Ge2W (#139), +0.75% [100] uniaxial strain
functional: PBEsol
remark: without LO-TO splitting
top zone-centre optical mode: 269 cm⁻¹